- Cs2PbGeI6 (P4/m): PET-MAD-S 1.6 (machine-learned potential) (remark: doubtful: the cell and its end members may not have kept one structure) energy of mixing from CsPbI3 and CsGeI3 in the P4/mbm structure 11.86 meV/atom